| Crystal | Case | Theory | Remark | Proportion of the band due to the named motion [%] |
|---|---|---|---|---|
| (101) surface of α-cristobalite SiO2 with 4.9 Q³ silanols/nm² | band of the bend of OH bonded to Hf and Si (the lower in wavenumber of 2 such; one mode per cell) at the reacting site before the step Hf-O-H* + TiCl4 → Hf-O-TiCl3* + HCl (earlier: HfCl4 binds at O-H and loses Cl as HCl, then H2O replaces the grafted group's Cl with OH, releasing HCl (three times)), lateral cell size 1.6 nm² | r2SCAN+rVV10 | less sure, as it couples to atoms that were held | 62 |
| Si(100)-(2×1) with the dangling bond of each dimer atom saturated by H | band of the bend of CH bonded to two C and Ru (mixed with the C-C stretch of CH bonded to two C and Ru; the highest in wavenumber of 6 such; 2 modes per cell) at the reacting site after the step Si-H* + RuCp2 → Si-Ru(C5H5)* + CpH, lateral cell size 1.2 nm² | r2SCAN+rVV10 | the product may have lower forms | 54 |
| β-Si3N4(0001) with 6.0 NH2 and 6.0 NH per nm² | band of the rock of NH2 bonded to Hf and Si (mixed with the Si-N stretch of NH2 bonded to Hf and Si; one mode per cell) at the reacting site before the step N-HfCl2(NH2)* + NH3 → N-HfCl(NH2)2* + HCl (earlier: HfCl4 binds at N-H and loses Cl as HCl, then NH3 replaces the grafted group's Cl with NH2, releasing HCl), 1.5 nm² cell | r2SCAN+rVV10 | - | 32 |
| bare (0001) surface of α-Al2O3 | band of the rock of CH3 bonded to Si (mixed with the antisymmetric Si-C stretch of CH3 bonded to Si; the 2nd highest in wavenumber of 4 such; one mode per cell) at the reacting site after the step SiMe3Cl → SiMe3* + Cl*, lateral cell size 1.4 nm² | r2SCAN+rVV10 | other bonds also changed, which the equation doesn't show; the product may have lower forms | 55 |